At the r2SCAN on HSE06 geometries level, interstitial Hf in diamond cubic Si (Fd-3m) (charge +1, spin 3/2, about Td symmetry, nucleus: Si with 4 Si at 2.36 Å, 8.06 Å from the atom with the most spin, mean of 24 alike) (remark: the isotropic part lacks core polarization) shows an A_iso(²⁹Si) of -2.60 MHz and an axial component b of the ²⁹Si hyperfine tensor (A∥ = a + 2b) of -0.07 MHz.